Relaxed structures from a DFT study of B on Si's site next to Mg on Si's site in SiC (P63mc); 4H polytype, on the quasi-cubic site of Si and the quasi-cubic site of Si

They can include metastable forms, forms that only their symmetry keeps from distorting, and reference structures, such as a clean host or a free molecule. Many lattices were held, and may come from another functional. Learned potentials proposed many of the starting structures, and made any amorphous part.

A supercell with the defect (1 B, 80 C, 1 Mg and 78 Si atoms, charge -1), relaxed in HSE06:
160
Lattice="-6.1558 10.6622 0 7.6948 -2.6655 -10.0772 -12.3116 -5.3311 0" pbc="T T T"
Si -1.538 -2.664 -10.076
Si 1.552 -2.66 -10.071
Si -3.139 0.021 -10.061
Si 0.035 -0.01 -10.06
B -4.641 2.652 -10.052
Si -3.11 5.326 -10.058
C -4.621 2.663 -8.303
C -6.156 -5.333 -8.188
C -3.078 -5.329 -8.189
C -7.692 -2.664 -8.187
C -4.617 -2.667 -8.186
C -1.538 -2.662 -8.187
C 1.542 -2.662 -8.185
C 4.616 -2.67 -8.191
C -9.234 0 -8.187
C -6.157 0.001 -8.189
C -3.084 0.001 -8.181
C 0.004 0.004 -8.181
C 3.078 0.002 -8.19
C -10.771 2.668 -8.187
C -7.695 2.667 -8.187
C 1.537 2.666 -8.188
C -6.155 5.332 -8.188
C -3.079 5.331 -8.18
C -0.001 5.327 -8.189
C -1.554 2.659 -8.03
Si -4.615 -6.22 -7.56
Si -6.158 -3.554 -7.559
Si -3.079 -3.554 -7.558
Si 0.002 -3.557 -7.562
Si -7.693 -0.885 -7.561
Si -4.621 -0.886 -7.558
Si -1.544 -0.88 -7.561
Si 1.539 -0.885 -7.552
Si 4.613 -0.893 -7.564
Si -9.231 1.776 -7.562
Si -6.129 1.792 -7.595
Si -3.099 1.798 -7.569
Si 3.074 1.782 -7.56
Si -7.694 4.442 -7.562
Si -4.618 4.407 -7.594
Si 1.534 4.44 -7.561
Si -3.078 7.102 -7.554
Si -0.001 7.1 -7.564
Si -0.02 1.791 -7.544
Si -1.541 4.423 -7.545
C -7.703 -6.225 -5.672
C -9.233 -3.555 -5.661
C -6.159 -3.557 -5.666
C -3.08 -3.555 -5.66
C -10.776 -0.889 -5.66
C -7.697 -0.89 -5.661
C -4.621 -0.894 -5.663
C -1.541 -0.883 -5.666
C 1.539 -0.889 -5.657
C -12.317 1.777 -5.667
C -9.238 1.777 -5.664
C -6.152 1.778 -5.683
C -3.104 1.768 -5.652
C -10.775 4.443 -5.665
C -7.702 4.446 -5.662
C -4.615 4.431 -5.682
C -6.156 7.108 -5.667
C -3.081 7.108 -5.658
C 0.012 1.77 -5.642
C -1.541 4.458 -5.643
Si -6.165 -5.337 -5.054
Si -7.687 2.663 -5.06
Si -1.547 2.663 -5.059
Si -6.148 5.325 -5.053
Si -9.232 -5.33 -5.034
Si -10.772 -2.667 -5.034
Si -7.695 -2.667 -5.035
Si -4.62 -2.667 -5.041
Si -1.538 -2.659 -5.045
Si -9.236 0 -5.041
Si -6.155 0.005 -5.05
Si -3.084 0.002 -5.039
Si 0.002 0.003 -5.033
Si -13.851 2.666 -5.034
Si -10.782 2.665 -5.046
Si -4.62 2.663 -5.039
Si -9.239 5.334 -5.028
Si -3.081 5.329 -5.04
Si -0.003 5.333 -5.035
Si -4.618 7.996 -5.036
C -4.623 -2.669 -3.152
C -6.154 0.001 -3.156
C -10.792 2.663 -3.16
C -7.683 2.66 -3.173
C -1.54 2.661 -3.154
C -12.333 5.319 -3.185
C -6.147 5.324 -3.171
C -7.696 8.004 -3.167
C -9.231 -5.331 -3.143
C -10.769 -2.664 -3.144
C -7.694 -2.672 -3.142
C -12.311 -0.001 -3.146
C -9.234 0.001 -3.147
C -3.079 -0.009 -3.145
C 0.002 -0.002 -3.144
C -13.849 2.668 -3.142
C -4.618 2.665 -3.146
C -9.245 5.335 -3.112
C -3.078 5.331 -3.148
C -4.619 7.995 -3.146
Si -9.235 3.525 -2.56
Si -7.681 -4.455 -2.49
Si -10.767 -4.443 -2.516
Si -12.313 -1.78 -2.523
Si -9.23 -1.779 -2.515
Si -6.158 -1.775 -2.521
Si -3.079 -1.789 -2.522
Si -13.848 0.892 -2.517
Si -10.776 0.891 -2.52
Si -7.691 0.889 -2.528
Si -4.614 0.888 -2.522
Si -1.538 0.886 -2.521
Si -15.39 3.554 -2.514
Si -12.318 3.577 -2.487
Si -6.153 3.558 -2.527
Si -3.074 3.554 -2.522
Si -10.836 6.212 -2.521
Si -7.665 6.234 -2.513
Si -4.616 6.217 -2.515
Si -6.157 8.885 -2.513
C -9.238 3.303 -0.71
C -11.156 6.267 -0.661
C -7.551 6.297 -0.694
C -10.75 -4.435 -0.621
C -12.309 -1.781 -0.624
C -9.224 -1.781 -0.62
C -6.17 -1.757 -0.625
C -13.832 0.907 -0.622
C -10.781 0.887 -0.623
C -7.685 0.877 -0.628
C -4.608 0.89 -0.623
C -1.535 0.883 -0.623
C -15.388 3.557 -0.62
C -6.147 3.558 -0.627
C -3.067 3.56 -0.623
C -12.317 3.674 -0.586
C -13.777 6.176 -0.592
C -4.584 6.218 -0.62
C -9.244 8.857 -0.624
C -6.143 8.911 -0.619
Si -12.295 -5.324 -0.002
Si -10.766 -2.665 -0.003
Si -7.681 -2.699 -0.001
Si -15.371 0.011 -0.002
Si -12.318 -0.003 0
Si -3.077 -0.017 -0.004
Si -16.924 2.667 -0.004
Si -13.829 2.703 -0.003
Si -4.609 2.671 -0.004
Si -1.538 2.66 -0.003
Si -15.353 5.33 0.001
Mg -9.281 5.366 -0.024
Si -6.15 5.352 -0.012
Si -7.675 7.985 -0.012
